Simulation summary

| formula | case | method | remark | net Rh deposition per ALD cycle at 400 °C [atoms/nm²] |
|---|---|---|---|---|
| Rh thermal ALD on Rh(111) with Rh(acac)(COD) as the precursor and H2 as the co-reactant | doses: 10 Pa for 2 s then 100 Pa for 10 s, with 5 s purges, acac: acetylacetonate, cod: 1,5-cyclooctadiene | a mean-field microkinetic model on rev-vdW-DF2 (worse than guessing on published processes) | this model missed its lab check; the model has no sink for the precursor's carbon, so any that stays limits growth; self-limited growth | 1.6 |